{"formula": "Cs2Na2OAt2", "sg": "I4/mmm", "xc": "DFT-r2SCAN", "mean atomic volume [A^3/atom]": 37.3}